Simulation summary

Ga_Ti defect 0.8 Å beneath the Si/Ti-terminated (210) surface of TiSi, axes b < c < a
functional: rev-vdW-DF2
h_Ga above the clean-surface top atomic plane: -0.34 Å
displacement Δr of Ga from its nominal lattice site: 0.51 Å
distance from the gallium atom to its nearest silicon neighbor: 2.60 Å
distance from the gallium atom to its nearest titanium neighbor: 3.08 Å
AIM atomic charge q_Ga: 0.18 e
greatest distance moved by a host atom: 0.16 Å